First-principles data

Crystal  Symmetry  Case  Theory  Result
Zn2P2Se3S3  #148  (0001) slab, against: water  band alignment (HSE06, as a correction to r2SCAN+rVV10)  HER driving force of conduction-band electrons at pH 7 from HSE06 0.19 eV; E(O₂/H₂O) − EV (HSE06, pH 7) 1.08 eV; limiting driving force for water splitting at pH 7 (HSE06) 0.19 eV
ZnInIO6  #102  (110) slab, against: water  band alignment (HSE06, as a correction to r2SCAN+rVV10)  HER driving force of conduction-band electrons at pH 7 from HSE06 -2.94 eV; E(O₂/H₂O) − EV (HSE06, pH 7) 4.16 eV; limiting driving force for water splitting at pH 7 (HSE06) -2.94 eV
YBi2O4I  #123  (100) slab, against: water  band alignment (HSE06, as a correction to r2SCAN+rVV10)  HER driving force of conduction-band electrons at pH 7 from HSE06 0.87 eV; E(O₂/H₂O) − EV (HSE06, pH 7) 0.26 eV; limiting driving force for water splitting at pH 7 (HSE06) 0.26 eV
Ba2GaSbO6  #225  (100) slab, against: water  band alignment (HSE06, as a correction to r2SCAN+rVV10)  HER driving force of conduction-band electrons at pH 7 from HSE06 0.47 eV; E(O₂/H₂O) − EV (HSE06, pH 7) 0.56 eV; limiting driving force for water splitting at pH 7 (HSE06) 0.47 eV
PdHf2S6  #164  (0001) slab, against: water  band alignment (HSE06, as a correction to r2SCAN+rVV10)  HER driving force of conduction-band electrons at pH 7 from HSE06 -1.01 eV; E(O₂/H₂O) − EV (HSE06, pH 7) 1.09 eV; limiting driving force for water splitting at pH 7 (HSE06) -1.01 eV
chalcopyrite CuAlSe2  -  (110) slab, against: water  band alignment (HSE06, as a correction to r2SCAN+rVV10)  HER driving force of conduction-band electrons at pH 7 from HSE06 0.54 eV; E(O₂/H₂O) − EV (HSE06, pH 7) 0.72 eV; lower of the HER and OER driving forces at pH 7 for the most stable facet (HSE06) 0.54 eV
Zn2P2SeS5  #12  (001) slab, against: water  band alignment (HSE06, as a correction to r2SCAN+rVV10)  HER driving force of conduction-band electrons at pH 7 from HSE06 0.58 eV; E(O₂/H₂O) − EV (HSE06, pH 7) 1.26 eV; lower of the HER and OER driving forces at pH 7 for the most stable facet (HSE06) 0.58 eV
double perovskite LiBa2ReO6  -  (111) slab  band alignment (HSE06, as a correction to r2SCAN+rVV10)  HER driving force of conduction-band electrons at pH 7 from HSE06 1.75 eV; E(O₂/H₂O) − EV (HSE06, pH 7) 0.27 eV; limiting driving force for water splitting at pH 7 (HSE06) 0.27 eV